Simulation summary

Compound; Space group; Theory; Minimum distance between any two atoms [Å]
RbAgHgSe2; C2/m; DFT (r2SCAN); 2.571
monoclinic Ta₃Hf₂; C2/m; DFT (r2SCAN); 2.842
monoclinic ZnHgBe₂S₄; Cm; hybrid DFT (HSE06); 2.054
MoRuNi; P21/m; DFT (r2SCAN); 2.533
monoclinic ZrS₂ (zirconium disulfide); P2₁/m; hybrid DFT (HSE06); 2.533
monoclinic CuGeO₃ (copper germanate); P2₁/c; hybrid DFT (HSE06); 1.770
ZrVS4; Pc; DFT (r2SCAN); 2.281
monoclinic BiCuSrS₃; P2₁/m; DFT (r2SCAN); 2.371